Simulation summary

| Compound | Space group | Functional | Result |
|---|---|---|---|
| SrZr₃N₄ | R-3m | r²SCAN | B0 205 GPa |
| Ca₃CrN₄ | P-42₁c | G0W0@r2SCAN | lowest direct r2SCAN+G0W0 bandgap 2.35 eV; offset of the smallest direct gap above the band gap in G0W0 starting from r2SCAN 0.00 eV |
| MgPt₅P | P4/mmm | r²SCAN | magnetic moment 0.0 μB/atom |
| Ni3Sb | I4/mmm | r²SCAN | mass density 9.85 g/cm3; energy relative to competing phases 42 meV atom⁻¹; crystal binding energy relative to isolated atoms 4.21 eV atom⁻¹; DOS at EF 0.78 per eV per atom |